Calculated properties

Within r2SCAN+rVV10 with HSE06 band edges, cubic CsF(100) grown on cubic InAs(100) is found to have a valence band lineup (film measured from the substrate) of -4.20 eV and a conduction band lineup (film measured from the substrate) of 2.86 eV. tetragonal SrHCl(001) grown on tetragonal PrOI(001) was studied in r2SCAN+rVV10 with HSE06 band edges (remark: 4f levels left out), where its valence band lineup (film measured from the substrate) equals 0.203 eV and its conduction band lineup (film measured from the substrate) equals 0.924 eV. P63/mmc BN(0001) on Pnma Sb2S3(100) was studied in r2SCAN+rVV10 with HSE06 band edges, where its valence band lineup (film measured from the substrate) equals -1.34 eV and its conduction band lineup (film measured from the substrate) equals 2.39 eV. Within r2SCAN+rVV10 with HSE06 band edges, cubic SrTe(100) grown on orthorhombic GeAsSe(001) is found to have a valence band lineup (film measured from the substrate) of 1.34 eV and a conduction band lineup (film measured from the substrate) of 1.26 eV. cubic SrSe(100) grown on tetragonal Zr₃GeO₈(001) was studied in r2SCAN+rVV10 with HSE06 band edges, where its valence band lineup (film measured from the substrate) equals 3.03 eV and its conduction band lineup (film measured from the substrate) equals 0.254 eV. cubic BaF₂(110) grown on cubic SiGe(110), fit 2 was studied in r2SCAN+rVV10 with HSE06 band edges, where its valence band lineup (film measured from the substrate) equals -4.83 eV and its conduction band lineup (film measured from the substrate) equals 3.00 eV. tetragonal BiOCl(001) grown on cubic AgBr(100) was studied in r2SCAN+rVV10 with HSE06 band edges, where its valence band lineup (film measured from the substrate) equals -2.06 eV and its conduction band lineup (film measured from the substrate) equals -0.645 eV. Within r2SCAN+rVV10 with HSE06 band edges, cubic Li₂Se(111) grown on hexagonal GaS(0001) is found to have a valence band lineup (film measured from the substrate) of 1.39 eV and a conduction band lineup (film measured from the substrate) of 2.79 eV.